Computed values

1. WTiPd4 in P4/mmm: DFT (PBEsol) elastic constant C33 305.8 GPa, elastic constant C44 103.7 GPa, Drude plasma energy ħω_p averaged over directions 5.260 eV, intraband plasma energy for polarisation parallel to the basal plane 5.951 eV, unscreened plasma frequency along c 3.490 eV, (ρλ)_avg over directions 8.594 10⁻¹⁶ Ω m²